Calculated properties

elementary step TiI4* + H* → TiI3* + HI* on N/Ti-terminated TiN(100) / rev-vdW-DF2 (remark: this method missed its lab check; an adsorbed state has a lower form, perhaps behind a barrier; a lower path, on which other bonds change too, may exist; DFT didn't follow the whole path) / Ea relative to separately adsorbed reactants: 0.31 eV